| compound | space group | system | method | remark | result |
|---|---|---|---|---|---|
| monoclinic HfO2 | - | lutetium-sulfur pair (Lu(Hf)–S(O)), in its lowest form at each charge | HSE06 | not checked against measurements | variation in defect formation energy with Fermi level at the top of the valence band, charge state +1, isotropic volume change of -1.5% 284 meV; variation in defect formation energy with Fermi level at the top of the valence band, charge state +1, isotropic volume change of +1.5% -275 meV; E_form(ε_biax = -2%) − E_form(ε_biax = 0), (001) plane, q = +1, EF = EV 475 meV; E_form(ε_biax = +2%) − E_form(ε_biax = 0), (001) plane, q = +1, EF = EV -542 meV; ΔEf (q = +1, EF = E_VBM) at -1% strain under uniaxial stress along [100] 152 meV; ΔEf (q = +1, EF = E_VBM) at +1% strain under uniaxial stress along [100] -148 meV |
| wurtzite GaN | P63mc | As on N's site next to Zn on Ga's site, in its lowest form at each charge | HSE06 | not checked against measurements | ΔEf (q = 0) at a hydrostatic volume change ΔV/V0 = -1.5% 324 meV; ΔEf (q = 0) at a hydrostatic volume change ΔV/V0 = +1.5% -317 meV; change in defect formation energy at -2% biaxial strain in the (001) plane for charge state 0 555 meV; change in defect formation energy at +2% biaxial strain in the (001) plane for charge state 0 -582 meV; change in defect formation energy at -1% strain under uniaxial stress along [100] for charge state 0, most favorable orientation 69 meV; change in defect formation energy at +1% strain under uniaxial stress along [100] for charge state 0, most favorable orientation -138 meV |